DFT results

With ωB97M-V//ωB97X-D3(BJ), we obtain for gaseous Co(CO)(NO)(PH3) (name: carbonyl(nitrosyl)(phosphine)cobalt) (remark: spin-contaminated) a cobalt 3d content of the orbital vacated by vertical electron removal of 79 %, a nitrogen 2p content of the orbital vacated by vertical electron removal of 7 %, an oxygen 2p content of the orbital vacated by vertical electron removal of 4 % and a r_rms (ionized orbital, vertical ionization) of 1.2 angstrom.